| compound | system | functional | remark | Ir 4f7/2 BE (vs. E$_{F}$, one-point calibration to experiment) [eV] | ΔBE(Ir 4f7/2) vs. the substrate peak [eV] |
|---|---|---|---|---|---|
| adsorbate-free Ir (111) facet | surface Ir atom (bonded to 9 Ir, and to S of the adsorbate; 0.1 Å above the adsorbate-free surface's top heavy atom) beside intact adsorbed BuSH, surface concentration Γ = 0.98 nm⁻² | PBEsol ΔSCF on r2SCAN+rVV10 geometries | its lab check passed, but had no case like this | 60.67 | -0.14 |